Simulation summary

At the HISS level, As1 P1 S4 Ti4 in P2/m, #10 (remark: doubtful: it includes the strain energy of another functional's geometry) shows an enthalpy of mixing ΔH_mix from the R-3m end members Ti2PS2 and Ti2AsS2 of 1.153 meV per atom.
At the PBEsol level, InGa4AlN6 in P3m1 shows a bulk elastic modulus of 178 GPa.
According to r2SCAN, PbCdSnS3 in P3m1 has a directional harmonic mean hole mass ⟨1/mh*⟩⁻¹ of 0.469 m₀.
At the HSE06 level, Ge1 Si1 V1 in P3212, #153 shows a mean atomic volume of 13.3 Å³ per atom.
According to PET-OMAD-S (machine-learned potential), Mo3 Ta1 Ti2 in Cmmm, #65 (under uniaxial strain of +1% in the [100] direction) (remark: without LO-TO splitting) has a highest Γ-point phonon frequency of 270 cm^-1.
At the GW (G₀W₀@r2SCAN) level, B1 K1 Mg1 N2 in I-4m2, #119 shows a calculated band gap Eg of 2.83 eV.
At the r2SCAN+D3(BJ) level, 2H-niobium disulfide (+2.4% isotropic strain within the (0001) plane) shows an average DOS within approximately ±0.2 eV of the Fermi level of 0.992 states/eV per atom, a total energy per atom referenced to zero strain of 17.23 meV per atom and a mean biaxial stress (tension positive) of 5.590 GPa.
According to r2SCAN, IrSi2 in I4/mcm has a lowest zone-centre optic mode frequency (negative when imaginary) of 90.64 cm^-1.